## Eu2AgSi3 (space group Fddd, no. 70)
r2SCAN+U results
paramagnetic Curie temperature θp: -3.3 K

## Sr4Cu2Mn3O8Se2 (space group I4/mmm, no. 139)
r2SCAN results
paramagnetic Curie temperature θp: 134 K